Computed values

Task: estimate the DD-r2SCAN result for Al substituting for Ga next to Mg substituting for Ga in monoclinic gallium(III) oxide (in its lowest form at each charge) (remark: the supercell may bias an open shell's anisotropy; not checked against measurements).
Answer: slope of the formation energy with tensile biaxial strain in the (001) plane (charge 0) -15 meV/% and slope of the formation energy with tensile strain under uniaxial stress along [100] (charge 0) -2 meV/%

Q: What does HSE06 hybrid DFT give for C substituting for O next to P substituting for Si in quartz (silicon dioxide) [P3<sub>2</sub>21] (in its lowest form at each charge) (remark: the supercell may bias an open shell's anisotropy; not checked against measurements)?
A: The slope of the formation energy with tensile biaxial strain in the (001) plane (charge +1, Fermi level at the valence band top) is 7 meV/%, the slope of the formation energy with tensile strain under uniaxial stress along [100] (charge +1, Fermi level at the valence band top, minimum over orientations) is -16 meV/% and the slope of the formation energy with tensile strain under uniaxial stress along [100] (charge +1, Fermi level at the valence band top, maximum over orientations) is 23 meV/%.

Q: What does HSE06 hybrid DFT give for Ca substituting for Al next to an O vacancy in corundum (aluminum oxide) (in its lowest form at each charge) (remark: the supercell may bias an open shell's anisotropy; not checked against measurements)?
A: The slope of the formation energy with tensile biaxial strain in the (001) plane (charge 0) is -281 meV/%, the slope of the formation energy with tensile strain under uniaxial stress along [100] (charge 0, minimum over orientations) is -118 meV/% and the slope of the formation energy with tensile strain under uniaxial stress along [100] (charge 0, maximum over orientations) is -71 meV/%.

Task: estimate the r2SCAN meta-GGA result for F on O's site next to Zr on Y's site in cubic Y2O3 [Ia-3] (in its lowest form at each charge) (remark: the supercell may bias an open shell's anisotropy; not checked against measurements).
Answer: slope of the formation energy with tensile biaxial strain in the (001) plane (charge -1, Fermi level at the valence band top, minimum over orientations) -56 meV/%, slope of the formation energy with tensile biaxial strain in the (001) plane (charge -1, Fermi level at the valence band top, maximum over orientations) -18 meV/%, slope of the formation energy with tensile strain under uniaxial stress along [110] (charge -1, Fermi level at the valence band top, minimum over orientations) -45 meV/% and slope of the formation energy with tensile strain under uniaxial stress along [110] (charge -1, Fermi level at the valence band top, maximum over orientations) 22 meV/%

Task: estimate the r2SCAN meta-GGA result for Nb substituting for Hf next to S substituting for O in m-hafnia (in its lowest form at each charge) (remark: the supercell may bias an open shell's anisotropy; not checked against measurements).
Answer: slope of the formation energy with tensile biaxial strain in the (001) plane (charge -1, Fermi level at the valence band top) -302 meV/% and slope of the formation energy with tensile strain under uniaxial stress along [100] (charge -1, Fermi level at the valence band top) -68 meV/%

Q: What does DD-r2SCAN give for Al substituting for Sc next to N substituting for O in cubic scandia (in its lowest form at each charge) (remark: the supercell may bias an open shell's anisotropy; not checked against measurements)?
A: The slope of the formation energy with tensile biaxial strain in the (001) plane (charge 0, minimum over orientations) is 57 meV/%, the slope of the formation energy with tensile biaxial strain in the (001) plane (charge 0, maximum over orientations) is 110 meV/%, the slope of the formation energy with tensile strain under uniaxial stress along [110] (charge 0, minimum over orientations) is 4 meV/% and the slope of the formation energy with tensile strain under uniaxial stress along [110] (charge 0, maximum over orientations) is 43 meV/%.

Task: estimate the DD-r2SCAN result for W on Hf's site next to Y on Hf's site in HfZrO4 [Pc] (an ordered alloy, in its lowest form at each charge) (remark: the supercell may bias an open shell's anisotropy; not checked against measurements).
Answer: slope of the formation energy with tensile biaxial strain in the (001) plane (charge 0) -39 meV/% and slope of the formation energy with tensile strain under uniaxial stress along [100] (charge 0) -8 meV/%

Task: estimate the r2SCAN meta-GGA result for B substituting for Si next to Mg substituting for Si in β-silicon nitride (in its lowest form at each charge) (remark: the supercell may bias an open shell's anisotropy; not checked against measurements).
Answer: slope of the formation energy with tensile biaxial strain in the (001) plane (charge 0) -322 meV/%, slope of the formation energy with tensile strain under uniaxial stress along [100] (charge 0, minimum over orientations) -138 meV/% and slope of the formation energy with tensile strain under uniaxial stress along [100] (charge 0, maximum over orientations) -26 meV/%